DFT results

Task: estimate the rev-vdW-DF2//r2SCAN+rVV10 result for the reaction O-H* + ZrCp(NMe2)3 → O-Zr(C5H5)(NMe2)2* + HNMe2 (first ligand exchange) on hydroxylated α-Al2O3 substrate, (0001) face, bridging OH site density 15.3 nm⁻² (periodic surface cell, 1.37 nm²) (remark: r2SCAN+rVV10 missed its lab check on barriers).
Answer: activation barrier (from the adsorbed state) 1.09 eV, transition-state energy (relative to the separated reactants) 0.24 eV and reverse barrier (from the adsorbed products) 0.36 eV

Task: estimate the HSE06-D3(BJ)//r2SCAN+rVV10 result for the reaction N-HfCl3* + NH3 + NH3 → N-HfCl2(NH2)* + NH3·HCl (co-reactant's ligand exchange; following N-H* + HfCl4 → N-HfCl3* + HCl; the grafted Hf is bonded to one N and three NH2 of the surface) on β-phase Si3N4(0001) with surface group densities of 6.0 nm⁻² (NH2) and 6.0 nm⁻² (NH) (periodic surface cell, 1.50 nm²) (remark: r2SCAN+rVV10 missed its lab check on barriers).
Answer: activation barrier (from the adsorbed state) 0.62 eV, transition-state energy (relative to the separated reactants) -0.33 eV and reverse barrier (from an intermediate) 0.47 eV

Q: What does ωB97M-V//r2SCAN+rVV10 give for the reaction SiH3Cl(g) → SiH2Cl* + H* (dissociative adsorption; SiH2Cl goes to the Ge atom and H to the Si atom) at the two atoms of one dimer (bare Si and bare Ge) on H-terminated Si(001)-(2×1) except at the reaction site (periodic surface cell, 2.36 nm²) (remark: r2SCAN+rVV10 missed its lab check on barriers)?
A: The activation barrier (from the adsorbed state) is 0.28 eV, the transition-state energy (relative to the separated reactants) is -0.21 eV and the reverse barrier is 2.09 eV.

Q: What does r2SCAN+rVV10 give for the reaction O-H* + SiH3(NiPr2) → O-SiH2(NiPr2)* + H2 (first ligand exchange) on a-SiO2 slab with a surface OH concentration of 4.1 per nm² (slab area 1.45 nm² per cell) (remark: this method missed its lab check on barriers; one patch of a glass that a learned potential made)?
A: The activation barrier (from the adsorbed state) is 1.45 eV, the transition-state energy (relative to the separated reactants) is 0.50 eV and the reverse barrier (from the adsorbed products) is 1.94 eV.

Q: What does rev-vdW-DF2//r2SCAN+rVV10 give for the etch step Cl2(g) → Cl (on a further Si) + Cl (on a further Si), with the surface's Si-Si and Si-Si parted (the first reaction of Cl2 near the Ge-Si back bond of (*Si)GeCl3) on Si(111) terminated with one H per outermost Si atom (1.15 nm^2 surface supercell) (remark: r2SCAN+rVV10 missed its lab check on barriers; another bond may react more easily)?
A: The activation barrier (from the adsorbed state) is 0.54 eV, the transition-state energy (relative to the separated reactants) is 0.27 eV, the reverse barrier is 1.06 eV and the overall barrier (largest rise from any state to a later one) is 0.54 eV.

Q: What does HSE06-D3(BJ)//r2SCAN+rVV10 with a ωB97M-V cluster correction give for the reaction Si3H8(g) → Si2H5* + SiH3* (dissociative adsorption) at two bonded surface atoms (bare Ge and bare Ge) on otherwise H-terminated Ge(110) (periodic surface cell, 1.36 nm²) (remark: r2SCAN+rVV10 missed its lab check on barriers)?
A: The activation barrier (from the adsorbed state) is 0.98 eV, the transition-state energy (relative to the separated reactants) is 0.30 eV, the reverse barrier is 2.52 eV and the overall barrier (largest rise from any state to a later one) is 0.98 eV.

Task: estimate the rev-vdW-DF2//r2SCAN+rVV10 result for the ligand transfer F* + Sn(acac)2 → acac* + SnF(acac), which hands acac to the added Al atom (originally bonded to 5 F) on α-AlF3(01-12) carrying one AlF3 adspecies (1.92 nm^2 surface supercell) (remark: r2SCAN+rVV10 missed its lab check on barriers; a barrierless path may exist; a lower path may exist).
Answer: activation barrier (from the adsorbed state) 0.15 eV, transition-state energy (relative to the separated reactants) -0.36 eV and reverse barrier (from the adsorbed products) 1.57 eV

Q: What does RPBE//r2SCAN+rVV10 give for the etch step PF3(g) → F (on 1 Hf) + PF2 (on 1 O) (PF3 breaking its P-F bond) on bare amorphous HfO2 (1.19 nm² cell) (remark: not checked against measurements; a lower path may exist; one patch of a glass that a learned potential made)?
A: The activation barrier (from the adsorbed state) is 0.35 eV, the transition-state energy (relative to the separated reactants) is 0.32 eV and the reverse barrier is 1.49 eV.